Relaxed structures from a DFT study of these cases:
- a C vacancy with 2 N in place of 2 Si beside it near the interface of SiO2 on the polar faces of 4H-SiC
- a C vacancy near the interface of SiO2 on the polar faces of 4H-SiC

They can include metastable forms and reference structures, such as a clean host or a free molecule. Learned potentials proposed many of the starting structures, and made any amorphous part.

A periodic cell (C90H8N2O63Si118, charge +2), relaxed in r2SCAN:
281
Lattice="11.0972 0 0 -0.4268 11.089 0 -0.8096 0.6209 25.9901" pbc="T T T"
C 4.052 4.634 0.518
C 3.163 7.629 0.641
C 4.928 1.631 0.663
C 0.964 5.303 0.744
C 6.148 6.865 0.719
C 8.267 9.032 0.718
C 10.843 0.117 0.779
C 7.952 1.043 0.757
C 1.878 2.384 0.778
C 10.004 3.052 0.801
C 7.024 3.891 0.798
C 9.177 6.07 0.832
C 0.177 8.293 0.824
C 5.298 9.817 0.804
C 2.311 10.564 0.776
Si 3.62 2.897 1.24
Si 2.748 5.856 1.176
Si 5.728 5.131 1.303
Si 4.869 8.086 1.346
Si 7.026 10.324 1.284
Si 1.451 0.664 1.391
Si 6.587 2.175 1.363
Si 0.595 3.58 1.394
Si 8.73 4.319 1.402
Si -0.231 6.588 1.448
Si 7.845 7.325 1.362
Si 1.891 8.822 1.354
Si 9.975 9.505 1.386
Si 4.027 11.044 1.374
Si 9.626 1.368 1.51
C 2.746 5.848 3.145
C 3.612 2.899 3.183
C 5.722 5.114 3.214
C 4.872 8.076 3.244
C 7.026 10.316 3.217
C 1.462 0.671 3.284
C 6.586 2.152 3.261
C 0.609 3.61 3.283
C 8.727 4.357 3.284
C -0.226 6.574 3.309
C 7.868 7.323 3.255
C 1.902 8.81 3.255
C 9.993 9.526 3.279
C 4.029 11.038 3.266
C 9.593 1.392 3.356
Si 2.331 4.131 3.824
Si 4.445 6.343 3.838
Si 6.162 0.432 3.879
Si 3.179 1.179 3.869
Si 0.202 1.896 3.937
Si 8.287 2.635 3.909
Si 5.302 3.391 3.852
Si 10.435 4.847 3.903
Si 7.431 5.597 3.866
Si 1.493 7.078 3.862
Si 9.576 7.807 3.897
Si 6.587 8.576 3.852
Si 3.602 9.313 3.884
Si 0.613 10.028 3.89
Si 8.718 10.754 3.914
C 2.33 4.135 5.744
C 6.16 0.422 5.794
C 3.18 1.172 5.794
C 0.193 1.895 5.83
C 8.279 2.634 5.808
C 5.302 3.385 5.765
C 10.43 4.854 5.793
C 7.438 5.6 5.769
C 4.456 6.345 5.76
C 1.491 7.085 5.774
C 9.581 7.812 5.788
C 6.588 8.575 5.767
C 3.607 9.315 5.803
C 0.617 10.031 5.798
C 8.716 10.759 5.808
Si 1.478 0.663 6.417
Si 9.563 1.398 6.411
Si 6.561 2.144 6.403
Si 3.599 2.904 6.379
Si 0.629 3.636 6.386
Si 8.715 4.364 6.397
Si 5.735 5.108 6.381
Si 2.759 5.85 6.386
Si -0.222 6.584 6.38
Si 7.863 7.332 6.373
Si 4.887 8.071 6.39
Si 1.905 8.81 6.406
Si 10.004 9.534 6.407
Si 7.01 10.288 6.424
Si 4.037 11.038 6.428
C 1.481 0.662 8.342
C 9.553 1.398 8.3
C 6.531 2.128 8.314
C 3.576 2.913 8.277
C 0.628 3.639 8.27
C 8.716 4.357 8.293
C 5.743 5.096 8.287
C 2.756 5.856 8.293
C -0.213 6.59 8.268
C 7.866 7.341 8.258
C 4.893 8.069 8.299
C 1.913 8.817 8.337
C 10.011 9.54 8.302
C 7.012 10.303 8.343
C 4.051 11.038 8.41
Si 9.16 6.119 8.843
Si 1.882 2.416 8.912
Si 10.033 3.114 8.87
Si 6.992 3.815 8.905
Si 4.031 4.626 8.907
Si 1.052 5.353 8.916
Si 6.178 6.821 8.898
Si 3.196 7.568 8.923
Si 0.193 8.307 8.914
Si 8.299 9.056 8.915
Si 2.356 10.535 8.931
Si -0.682 11.268 8.92
Si 7.832 0.961 8.967
Si 4.814 1.722 9.01
Si 5.335 9.766 8.98
C 10.072 3.096 10.736
C 9.169 6.128 10.696
C 1.897 2.404 10.814
C 7.033 3.658 10.801
C 4.058 4.589 10.809
C 1.068 5.348 10.834
C 6.196 6.766 10.793
C 3.228 7.57 10.836
C 0.203 8.309 10.813
C 8.298 9.085 10.811
N 5.467 9.607 10.762
C -0.676 11.27 10.815
C 7.781 1.075 10.925
C 2.447 10.553 10.98
Si 8.761 4.347 11.133
Si 3.65 2.828 11.347
Si 5.802 5.01 11.39
Si -0.251 6.552 11.422
Si 7.888 7.306 11.404
Si 4.954 8.037 11.44
Si 10.008 9.547 11.419
Si 6.975 10.302 11.419
Si 1.398 0.746 11.457
Si 9.576 1.452 11.493
N 6.894 2.242 11.517
Si 0.613 3.631 11.473
Si 2.788 5.818 11.462
Si 1.896 8.698 11.482
C 3.412 10.829 11.886
C 8.769 4.354 12.852
C 6.687 2.203 13.076
C 3.922 10.967 13.141
C 5.834 5.077 13.244
C 1.437 0.679 13.284
C -0.286 6.529 13.321
C 7.899 7.274 13.297
C 1.849 8.758 13.328
C 9.998 9.559 13.28
C 6.981 10.264 13.294
C 3.623 2.878 13.373
C 0.576 3.618 13.42
C 2.796 5.845 13.362
C 4.929 8.05 13.391
C 9.585 1.456 13.459
Si 6.19 0.485 13.765
Si 5.384 3.392 13.838
Si 7.649 5.44 13.816
Si 3.095 1.192 13.934
Si 8.374 2.893 13.888
Si 10.206 4.795 13.892
Si 4.573 6.265 13.914
Si 1.407 7.022 13.939
Si 9.589 7.811 13.87
Si 0.584 10.034 13.916
Si 8.707 10.786 13.933
Si 0.213 1.885 14.04
Si 2.268 4.173 14.022
Si 6.664 8.518 13.983
Si 3.517 9.079 14.051
C 8.716 4.414 15.179
O 5.947 0.621 15.364
H 1.261 7.105 15.384
O 2.993 0.953 15.543
O 5.567 3.546 15.476
O 4.837 6.107 15.525
O 9.543 7.959 15.491
O 0.662 10.201 15.549
O 2.023 4.426 15.634
O 6.993 8.565 15.603
O 8.694 10.53 15.553
O 0.483 1.665 15.682
O 3.338 8.913 15.656
Si 1.559 0.522 16.244
Si 8.492 9.021 16.151
H 8.679 4.447 16.264
Si 5.236 4.818 16.453
Si 6.173 0.774 16.993
H 10.426 1.784 17.141
Si 2.446 5.063 17.083
O 2.495 6.681 17.057
Si 3.079 8.19 17.136
O 7.444 1.745 17.218
O 3.924 4.459 17.323
O 6.321 5.2 17.572
O 6 10.376 17.605
O 4.868 1.467 17.665
O 8.815 8.989 17.7
O 4.541 8.139 17.78
O 1.285 11.473 17.828
O 9.982 1.471 17.937
O 2.058 9.045 18.042
Si 8.569 2.114 18.343
O 1.543 4.545 18.308
O 8.707 3.739 18.459
Si 5.61 9.082 18.531
O 8.97 6.463 18.629
Si 8.429 7.972 18.905
O 6.816 8.084 18.922
Si 1.496 10.277 18.949
Si 4.569 2.201 19.097
Si 5.911 5.01 19.181
O 3.011 2.586 19.262
O 5.521 3.457 19.354
Si 8.719 5.055 19.421
H 4.845 5.914 19.599
O 0.076 10.003 19.647
O 8.104 1.419 19.73
Si 1.898 3.679 19.657
O 4.967 9.613 19.892
O 7.243 5.236 20.066
O 2.558 10.594 20.141
O 4.986 1.15 20.234
O 0.538 2.967 20.17
O 9.069 8.543 20.256
O 9.817 4.842 20.575
Si 4.11 10.75 20.631
Si 10.088 9.672 20.809
O 2.431 4.64 20.873
Si 8.641 1.147 21.236
Si -0.519 3.577 21.257
O 9.222 10.962 21.259
O 9.506 2.455 21.671
O 1.051 6.69 21.762
O -0.236 9.021 22.074
O 7.341 0.927 22.194
Si 1.64 5.231 22.174
O 4.547 10.643 22.184
O 0.392 4.2 22.466
Si 0.195 7.634 22.765
Si 5.621 11.509 23.058
O 9.967 6.794 23.216
O 2.518 5.473 23.515
O 5.194 1.54 23.821
O 8.819 4.469 24.121
O 1.145 7.92 24.054
O 9.743 2.035 24.321
O 4.143 3.699 24.251
O 5.067 5.997 24.327
O 3.934 8.197 24.286
O 6.677 8.242 24.304
O 6.158 10.65 24.305
O 2.608 1.602 24.391
O 2.383 10.129 24.352
O 8.707 10.375 24.351
O -0.008 11.248 24.35
Si 9.586 5.882 24.487
Si 3.674 5.169 24.613
Si 4.077 2.198 24.758
Si 5.313 7.518 24.835
Si 2.437 8.571 24.775
Si 7.311 9.672 24.847
Si 1.492 11.331 24.917
Si 9.622 11.633 24.896
Si 8.783 3.126 25.057
O 7.429 2.144 25.349
O -0.098 5.661 25.305
O 8.555 6.776 25.377
H 0.985 3.015 25.673
H 6.244 4.496 25.693
H -0.65 8.867 25.718
H 4.458 10.45 25.7

A periodic cell (C90H8N2O63Si118, net moment 2 μB), relaxed in r2SCAN:
281
Lattice="11.0972 0 0 -0.4268 11.089 0 -0.8096 0.6209 25.9901" pbc="T T T"
C 4.051 4.628 0.518
C 3.161 7.623 0.642
C 4.928 1.625 0.662
C 0.964 5.296 0.745
C 6.147 6.859 0.719
C 8.265 9.027 0.716
C 10.842 0.111 0.778
C 7.952 1.037 0.757
C 1.877 2.377 0.777
C 10.004 3.047 0.799
C 7.023 3.885 0.797
C 9.176 6.064 0.831
C 0.175 8.287 0.822
C 5.297 9.811 0.802
C 2.31 10.558 0.777
Si 3.619 2.89 1.249
Si 2.746 5.849 1.186
Si 5.728 5.125 1.31
Si 7.024 10.318 1.293
Si 1.451 0.658 1.399
Si 6.587 2.17 1.37
Si 0.595 3.574 1.4
Si 8.728 4.313 1.407
Si 7.844 7.319 1.367
Si 4.868 8.081 1.354
Si 1.889 8.816 1.362
Si 9.974 9.498 1.393
Si 4.027 11.038 1.382
Si 9.624 1.363 1.514
Si -0.233 6.582 1.453
C 2.745 5.842 3.143
C 3.611 2.892 3.181
C 5.72 5.107 3.213
C 4.87 8.07 3.242
C 7.025 10.31 3.216
C 1.46 0.665 3.282
C 6.584 2.146 3.259
C 0.607 3.604 3.28
C 8.726 4.351 3.282
C -0.227 6.568 3.307
C 7.867 7.317 3.252
C 1.9 8.804 3.254
C 9.992 9.52 3.277
C 4.028 11.032 3.264
C 9.592 1.386 3.353
Si 2.33 4.124 3.833
Si 4.444 6.336 3.847
Si 6.16 0.425 3.89
Si 3.178 1.17 3.882
Si 0.201 1.89 3.945
Si 8.286 2.629 3.916
Si 5.3 3.383 3.861
Si 10.434 4.841 3.911
Si 7.43 5.591 3.874
Si 1.491 7.072 3.873
Si 9.575 7.802 3.905
Si 6.585 8.57 3.861
Si 3.6 9.307 3.896
Si 0.612 10.023 3.901
Si 8.717 10.749 3.921
C 2.328 4.128 5.739
C 6.158 0.415 5.79
C 3.179 1.163 5.792
C 0.191 1.89 5.825
C 8.278 2.628 5.803
C 5.3 3.378 5.761
C 10.428 4.848 5.791
C 7.436 5.593 5.767
C 4.454 6.338 5.756
C 1.491 7.079 5.773
C 9.58 7.806 5.786
C 6.586 8.569 5.764
C 3.605 9.308 5.8
C 0.616 10.025 5.796
C 8.716 10.754 5.804
Si 1.477 0.657 6.437
Si 9.563 1.393 6.42
Si 6.559 2.135 6.414
Si 3.595 2.894 6.392
Si 0.628 3.629 6.395
Si 8.713 4.357 6.405
Si 5.731 5.099 6.391
Si 2.757 5.843 6.398
Si -0.221 6.578 6.39
Si 7.861 7.327 6.383
Si 4.883 8.065 6.399
Si 1.905 8.806 6.428
Si 10.005 9.529 6.419
Si 7.01 10.284 6.433
Si 4.035 11.029 6.456
C 1.479 0.655 8.333
C 9.55 1.394 8.295
C 6.529 2.123 8.306
C 3.57 2.903 8.267
C 0.627 3.633 8.269
C 8.713 4.351 8.289
C 5.738 5.086 8.283
C 2.757 5.847 8.294
C -0.213 6.584 8.266
C 7.863 7.334 8.256
C 4.891 8.059 8.292
C 1.913 8.816 8.331
C 10.01 9.535 8.3
C 7.013 10.297 8.335
C 4.051 11.026 8.396
Si 9.161 6.114 8.848
Si 1.88 2.401 8.926
Si 10.033 3.108 8.875
Si 6.987 3.805 8.91
Si 4.027 4.604 8.922
Si 1.052 5.346 8.925
Si 6.173 6.811 8.905
Si 3.192 7.567 8.935
Si 0.2 8.305 8.925
Si 8.299 9.052 8.924
Si -0.679 11.265 8.932
Si 7.826 0.957 8.972
Si 4.806 1.707 9.036
Si 5.334 9.758 8.986
Si 2.362 10.538 9.011
C 10.07 3.092 10.733
C 9.172 6.122 10.694
N 5.508 9.564 10.735
C 1.884 2.385 10.818
C 7.032 3.652 10.8
C 4.055 4.545 10.816
C 1.068 5.34 10.832
C 6.195 6.747 10.79
C 3.227 7.567 10.835
C 0.21 8.303 10.812
C 8.305 9.074 10.811
C -0.7 11.272 10.816
C 7.774 1.072 10.922
C 2.385 10.563 10.961
Si 8.761 4.341 11.132
Si 1.426 0.686 11.448
Si 3.646 2.736 11.373
Si 5.793 4.994 11.39
Si -0.241 6.559 11.417
Si 7.887 7.298 11.4
Si 4.952 8.034 11.437
Si 10.016 9.543 11.416
Si 6.973 10.292 11.419
Si 9.569 1.44 11.484
N 6.876 2.241 11.515
Si 0.622 3.615 11.471
Si 2.796 5.81 11.458
Si 1.916 8.784 11.462
C 3.497 11.108 11.792
C 8.77 4.355 12.85
C 6.681 2.199 13.084
C 5.831 5.075 13.246
C 3.92 10.981 13.236
C 1.439 0.679 13.295
C -0.278 6.532 13.317
C 7.902 7.272 13.294
C 1.862 8.775 13.321
C 10.004 9.559 13.281
C 6.984 10.269 13.291
C 9.581 1.456 13.446
C 3.611 2.88 13.388
C 0.576 3.617 13.421
C 2.797 5.845 13.357
C 4.927 8.055 13.376
Si 6.127 0.464 13.752
Si 5.371 3.386 13.832
Si 7.646 5.438 13.808
Si 3.134 1.155 13.943
Si 8.365 2.884 13.871
Si 10.212 4.794 13.883
Si 4.57 6.282 13.895
Si 1.427 7.049 13.916
Si 9.596 7.813 13.858
Si 0.602 10.041 13.909
Si 8.703 10.785 13.915
Si 0.213 1.875 14.025
Si 2.279 4.166 14.007
Si 6.657 8.525 13.962
Si 3.545 9.196 14.002
C 8.717 4.411 15.169
O 5.993 0.629 15.381
H 1.27 7.108 15.363
O 5.568 3.55 15.48
O 4.836 6.119 15.517
O 9.539 7.955 15.487
O 8.695 10.535 15.547
O 2.954 1.03 15.582
O 2.032 4.435 15.63
O 6.989 8.567 15.594
O 3.359 8.945 15.631
O 0.668 10.207 15.555
O 0.424 1.659 15.687
Si 8.487 9.023 16.126
Si 1.538 0.543 16.232
H 8.681 4.445 16.254
Si 5.238 4.83 16.433
Si 6.187 0.787 16.985
H 10.39 1.708 17.099
Si 2.459 5.089 17.059
O 2.511 6.706 17.052
Si 3.092 8.222 17.082
O 7.439 1.776 17.244
O 3.934 4.484 17.33
O 6.325 5.207 17.564
O 6.029 10.4 17.629
O 4.878 1.466 17.678
O 8.806 8.992 17.686
O 4.542 8.166 17.773
O 1.25 11.486 17.83
O 9.984 1.481 17.948
O 2.073 9.06 18.026
Si 8.575 2.127 18.349
O 1.558 4.581 18.303
O 8.719 3.749 18.489
Si 5.612 9.099 18.521
O 8.97 6.476 18.643
Si 8.423 7.988 18.892
O 6.81 8.094 18.932
Si 1.498 10.286 18.922
Si 4.568 2.215 19.091
Si 5.901 5.024 19.161
O 3.008 2.6 19.259
O 5.513 3.473 19.364
Si 8.707 5.071 19.433
Si 1.901 3.704 19.636
H 4.839 5.931 19.584
O 8.114 1.433 19.743
O 0.091 9.994 19.653
O 4.974 9.632 19.892
O 7.226 5.253 20.064
O 2.557 10.607 20.127
O 4.975 1.176 20.249
O 0.534 3.005 20.155
O 9.063 8.56 20.248
O 9.794 4.862 20.605
Si 4.107 10.766 20.619
Si 10.093 9.675 20.8
O 2.436 4.649 20.872
Si 8.653 1.154 21.24
Si -0.52 3.595 21.253
O 9.236 10.969 21.266
O 9.523 2.459 21.679
O 1.052 6.693 21.764
O -0.246 9.017 22.076
O 7.351 0.932 22.201
Si 1.646 5.235 22.171
O 4.546 10.654 22.176
O 0.397 4.206 22.466
Si 0.191 7.633 22.765
Si 5.623 11.512 23.052
O 9.966 6.788 23.217
O 2.521 5.476 23.515
O 5.197 1.542 23.822
O 8.824 4.46 24.118
O 1.141 7.918 24.053
O 4.133 3.694 24.248
O 9.746 2.029 24.323
O 5.065 5.992 24.326
O 3.93 8.188 24.286
O 6.671 8.239 24.303
O 6.157 10.644 24.296
O 2.612 1.59 24.389
O 2.38 10.121 24.352
O 8.704 10.372 24.351
O -0.008 11.243 24.35
Si 9.587 5.875 24.489
Si 3.671 5.165 24.619
Si 4.077 2.193 24.762
Si 5.31 7.512 24.84
Si 2.434 8.564 24.782
Si 7.307 9.669 24.85
Si 1.491 11.323 24.923
Si 9.623 11.627 24.902
Si 8.785 3.119 25.061
O 7.43 2.139 25.345
O -0.097 5.66 25.303
O 8.549 6.765 25.373
H 0.984 3.008 25.672
H 6.243 4.49 25.692
H -0.651 8.861 25.717
H 4.457 10.444 25.699

A periodic cell (C90H8N2O63Si118), relaxed in r2SCAN:
281
Lattice="11.0972 0 0 -0.4268 11.089 0 -0.8096 0.6209 25.9901" pbc="T T T"
C 4.057 4.653 0.5
C 4.936 1.65 0.646
C 3.167 7.648 0.624
C 7.96 1.062 0.741
C 0.969 5.321 0.727
C 6.154 6.884 0.699
C 8.275 9.05 0.703
C 10.849 0.135 0.763
C 1.885 2.401 0.76
C 10.011 3.071 0.785
C 7.031 3.912 0.777
C 9.183 6.09 0.814
C 0.183 8.313 0.807
C 5.303 9.838 0.785
C 2.317 10.583 0.76
Si 3.626 2.916 1.231
Si 2.752 5.874 1.168
Si 5.735 5.151 1.291
Si 4.875 8.108 1.334
Si 1.896 8.842 1.346
Si 7.033 10.343 1.276
Si 1.458 0.682 1.383
Si 6.596 2.196 1.35
Si 0.604 3.598 1.383
Si 8.737 4.34 1.389
Si -0.225 6.608 1.436
Si 7.851 7.344 1.352
Si 9.982 9.523 1.381
Si 4.034 11.064 1.366
Si 9.633 1.386 1.499
C 2.751 5.869 3.125
C 6.597 2.174 3.237
C 3.622 2.92 3.161
C 5.727 5.137 3.194
C 7.875 7.344 3.236
C 4.877 8.099 3.221
C 1.908 8.831 3.239
C 7.034 10.335 3.199
C 4.036 11.06 3.247
C 1.47 0.689 3.265
C 9.605 1.408 3.337
C 0.62 3.628 3.262
C 8.738 4.38 3.262
C -0.219 6.597 3.29
C 10 9.545 3.267
Si 5.312 3.41 3.842
Si 2.342 4.15 3.818
Si 4.448 6.369 3.824
Si 6.591 8.595 3.846
Si 6.172 0.454 3.868
Si 3.186 1.202 3.862
Si 0.215 1.915 3.929
Si 8.301 2.655 3.892
Si 10.45 4.867 3.89
Si 7.44 5.618 3.853
Si 1.499 7.099 3.857
Si 9.582 7.827 3.893
Si 3.608 9.335 3.878
Si 0.62 10.049 3.891
Si 8.724 10.773 3.911
C 5.318 3.407 5.74
C 2.346 4.154 5.727
C 7.447 5.62 5.744
C 4.453 6.379 5.73
C 6.172 0.445 5.764
C 3.188 1.2 5.766
C 0.211 1.913 5.81
C 8.305 2.655 5.771
C 10.455 4.874 5.766
C 1.497 7.106 5.757
C 9.586 7.83 5.778
C 6.589 8.591 5.752
C 3.611 9.341 5.782
C 0.622 10.052 5.791
C 8.718 10.776 5.798
Si 1.497 0.685 6.427
Si 9.583 1.418 6.399
Si 6.592 2.166 6.386
Si 3.616 2.925 6.386
Si 0.649 3.651 6.386
Si 8.742 4.386 6.366
Si 5.728 5.141 6.35
Si 2.764 5.871 6.384
Si -0.212 6.602 6.379
Si 7.866 7.349 6.374
Si 4.884 8.1 6.393
Si 1.912 8.829 6.412
Si 10.008 9.553 6.414
Si 7.004 10.303 6.423
Si 4.043 11.069 6.413
C 8.757 4.383 8.233
C 5.719 5.151 8.222
C 1.508 0.677 8.335
C 9.59 1.411 8.271
C 6.592 2.163 8.271
C 3.616 2.926 8.264
C 0.656 3.646 8.265
C 2.76 5.87 8.282
C -0.206 6.607 8.258
C 7.862 7.355 8.254
C 4.883 8.107 8.303
C 1.919 8.833 8.317
C 10.005 9.555 8.301
C 6.99 10.309 8.334
C 4.053 11.094 8.321
Si 7.007 3.905 8.803
Si 9.167 6.132 8.839
Si 1.933 2.423 8.932
Si 10.052 3.125 8.856
Si 4.039 4.635 8.912
Si 1.06 5.363 8.916
Si 6.162 6.855 8.9
Si 3.187 7.579 8.934
Si 0.2 8.326 8.914
Si 8.28 9.073 8.925
Si -0.649 11.283 8.925
Si 7.878 0.964 8.95
Si 4.896 1.745 9.015
Si 5.262 9.845 8.975
Si 2.401 10.55 8.969
C 7.034 4.055 10.589
N 4.86 1.887 10.714
C 10.076 3.098 10.722
C 9.174 6.136 10.695
C 8.013 0.842 10.819
C 1.942 2.411 10.837
C 4.037 4.637 10.82
C 1.056 5.342 10.828
C 6.156 6.855 10.802
C 3.181 7.55 10.843
C 0.188 8.313 10.806
C 8.239 9.074 10.819
C -0.598 11.264 10.812
C 2.539 10.493 10.935
C 5.108 9.878 10.958
Si 8.745 4.339 11.125
Si 1.554 0.679 11.43
Si 3.688 2.884 11.437
Si 5.76 5.067 11.411
Si -0.247 6.56 11.413
Si 7.873 7.302 11.41
Si 9.994 9.557 11.415
Si 9.627 1.436 11.496
Si 0.63 3.614 11.466
Si 2.764 5.827 11.469
Si 4.866 8.037 11.508
Si 1.904 8.76 11.462
Si 6.935 10.343 11.507
N 3.926 10.625 11.61
C 8.739 4.301 12.851
C 4.02 10.897 13.132
C 1.483 0.647 13.264
C 5.827 5.039 13.297
C -0.283 6.51 13.308
C 7.904 7.244 13.302
C 1.872 8.753 13.323
C 10.014 9.538 13.281
C 3.63 2.871 13.421
C 0.589 3.606 13.419
C 2.791 5.827 13.377
C 4.924 8.012 13.43
C 7.033 10.244 13.362
C 9.624 1.432 13.464
C 6.69 2.12 13.748
Si 7.647 5.406 13.822
Si 6.169 0.374 13.913
Si 3.185 1.095 13.855
Si 8.379 2.832 13.933
Si 10.21 4.766 13.864
Si 4.558 6.254 13.948
Si 1.417 7.023 13.924
Si 9.599 7.791 13.863
Si 0.615 10.016 13.895
Si 0.262 1.856 14.008
Si 5.367 3.368 14.007
Si 2.283 4.145 14.04
Si 6.67 8.492 13.988
Si 3.551 9.138 14.046
Si 8.739 10.761 13.957
C 8.758 4.411 15.175
H 1.244 7.094 15.367
O 3.047 0.88 15.492
O 9.549 7.926 15.494
O 0.667 10.183 15.539
O 5.398 11.314 15.518
O 5.429 3.636 15.644
O 4.774 6.172 15.582
O 6.994 8.526 15.619
O 8.73 10.494 15.588
O 0.532 1.655 15.662
O 2.052 4.413 15.667
O 3.326 8.892 15.666
Si 1.612 0.504 16.192
Si 8.49 8.98 16.15
H 8.748 4.465 16.26
Si 5.16 4.931 16.565
Si 6.129 0.624 17.062
H 10.397 1.7 17.071
Si 2.38 5.088 17.114
O 2.381 6.706 17.101
Si 3.06 8.184 17.125
O 7.389 1.637 17.21
O 3.871 4.601 17.485
O 4.832 1.369 17.706
O 6.264 5.296 17.68
O 8.749 8.916 17.717
O 4.513 8.074 17.816
O 6.017 10.308 17.821
O 1.303 11.483 17.797
O 9.958 1.453 17.895
O 2.082 9.063 18.067
Si 8.528 2.057 18.297
O 1.469 4.505 18.319
O 8.637 3.685 18.433
O 8.921 6.401 18.644
Si 5.557 8.983 18.638
Si 8.39 7.911 18.929
Si 1.487 10.301 18.925
Si 4.565 2.146 19.108
O 6.778 8.01 19.057
O 3.015 2.564 19.274
O 5.53 3.398 19.338
Si 5.887 4.972 19.266
Si 8.687 4.982 19.414
Si 1.883 3.642 19.647
O 0.053 10.018 19.607
O 8.105 1.382 19.711
H 4.834 5.826 19.804
O 4.846 9.488 19.986
O 7.244 5.145 20.134
O 0.554 2.893 20.194
O 2.504 10.627 20.165
O 4.986 1.098 20.255
O 9.096 8.485 20.252
O 9.825 4.768 20.532
Si 4.059 10.713 20.662
Si 10.089 9.647 20.774
O 2.411 4.612 20.865
Si 8.629 1.109 21.213
Si -0.519 3.523 21.248
O 9.196 10.913 21.244
O 9.503 2.405 21.67
O 1.044 6.669 21.747
O -0.208 9.02 22.039
O 7.324 0.9 22.169
Si 1.625 5.208 22.161
O 4.506 10.639 22.218
O 0.374 4.18 22.458
Si 0.206 7.635 22.742
Si 5.606 11.51 23.051
O 9.969 6.809 23.198
O 2.506 5.458 23.501
O 5.203 1.563 23.807
O 1.16 7.923 24.026
O 8.822 4.486 24.105
O 4.156 3.717 24.238
O 9.755 2.058 24.312
O 5.057 6.022 24.299
O 3.938 8.222 24.27
O 6.678 8.264 24.283
O 2.373 10.142 24.332
O 8.707 10.399 24.334
O 6.158 10.668 24.303
O -0.005 11.271 24.333
O 2.619 1.615 24.372
Si 9.588 5.9 24.473
Si 3.672 5.183 24.601
Si 4.085 2.216 24.749
Si 5.314 7.538 24.82
Si 2.439 8.587 24.763
Si 7.316 9.691 24.838
Si 1.495 11.349 24.907
Si 9.627 11.654 24.887
Si 8.79 3.145 25.048
O 7.438 2.162 25.329
O -0.095 5.684 25.286
O 8.555 6.796 25.355
H 0.992 3.031 25.654
H 6.251 4.518 25.672
H -0.646 8.89 25.701
H 4.463 10.472 25.683
